one-shot HSE06 on r²SCAN+rVV10 orbitals and geometries gives an isolated slab with 8 metal-atom layers built from bulk ferroelectric Pca21 Hf0.5Zr0.5O2 in the (011) orientation ([001] polar axis, alternating Hf/Zr cation planes, OH⁻ adsorption on the positive face and H⁺ adsorption on the negative face, 1 of each per 75 Å² (1×2) cell) (remark: not checked against measurements; sensitive to the arrangement of H; the k-mesh can miss a band edge) a bulk-referenced electron affinity (positive polarization face) of 1.57 eV and an electron affinity of the P− face measured from the bulk EC of 2.20 eV.
r²SCAN+rVV10 gives a free-standing (101) film of 8 cation layers cut from monoclinic (P21/c) HfO2 (with 2 H2O taken up on each face per 41 Å² cell) (remark: not checked against measurements; sensitive to the arrangement of H; the k-mesh can miss a band edge) an electron affinity (EA) based on the bulk conduction band edge, averaged over the top and bottom surfaces of 2.54 eV.
r²SCAN+rVV10 predicts that an isolated slab with 8 metal-atom layers built from bulk ferroelectric Pca21 ZrO2 in the (101) orientation ([001] polar axis, added O coverage of 3 per 37 Å² on each face, bound as peroxide) (remark: not checked against measurements; the k-mesh can miss a band edge) has a bulk-referenced electron affinity (positive polarization face) of 2.69 eV and an electron affinity of the P− face measured from the bulk EC of 4.64 eV.